We ran PBE+D3(BJ) on Ga8Te3Se3S2 (P3m1) and found that its heat of formation is -0.47 eV/atom.